DFT results

When Hf(Nb) in tetragonal Nb₄N₃ (I4/mmm, No. 139) (most favorable crystallographically distinct site) is calculated with PBEsol on r²SCAN geometries (remark: not checked against measurements), the solution energy (against bulk Hf and bulk Nb) is -1.02 eV.